formula & symmetry & case & functional & remark & result \\
\hline
O diffusion along the Σ11 (113)[1-10] symmetric tilt grain boundary in bcc Mo & - & - & DFT (PBEsol) & the same calculation in r2SCAN missed its lab check & energy penalty for substitutional occupancy by O relative to its most stable state there 0.60 eV; energy penalty for interstitial occupancy by O relative to its most stable state there 0.00 eV \\
monoclinic HfO$_2$ & P2$_1$/c, #14 & aluminum replacing hafnium complexed with interstitial copper, charge -1, spin 1/2, about C1 symmetry, nucleus: Hf with 7 O at 2.08 to 2.28 Å and 1 Cu at 2.60 Å, 2.6 Å from the atom with the most spin & hybrid DFT (HSE06) & hardly checked against measurements for such a metal; this charge is never the stable one; the orbital term is left out, and may be large; the isotropic part lacks core polarization & ¹⁷⁷Hf Fermi contact hyperfine interaction 27.0 MHz; ¹⁷⁷Hf dipolar HFC A$_{dip}$ (A∥ = A$_{iso}$ + 2A_dip) 8.08 MHz \\